First-principles data

evGW0@r2SCAN predicts that Cd$_{6}$HfO$_{8}$ (Fm$\bar{3}$m) has a calculated E$_{g}$ (direct) of 1.323 eV.
PBEsol predicts that CsRb3Br3I (Amm2) has a bulk modulus K of 13 GPa.
MACE-MPA-0 (machine-learned potential) predicts that BeMgZn$_{2}$Te$_{4}$ (P$\bar{4}$2m) has a bulk modulus K of 48 GPa.
PBEsol gives Hf$_{4}$GeSn$_{3}$ (P$\bar{4}$3m) an average volume per atom of 32.0 Å³/atom.
LDA gives La$_{3}$YO (Pm$\bar{3}$m) (at 1 GPa) a wavenumber of the lowest-lying optical phonon at the Brillouin zone centre (negative if imaginary) of 91.55 cm^-1.
HSE06 predicts that Mn$_{2}$FeNi (Pmm2) (at 4 GPa) has an average volume per atom of 9.9 Å³/atom.
HSE06+D3(BJ) predicts that Hf$_{3}$SSe$_{5}$ (P3m1) (at 2 GPa) has a calculated bandgap energy of 0.99 eV.
r2SCAN gives Ca$_{2}$H$_{2}$O$_{2}$ClBr (P3m1) (on the lattice of Pb2H2O2ClBr) (remark: without LO-TO splitting) a maximum zone-center phonon frequency (no LO-TO splitting) of 3744 cm^-1.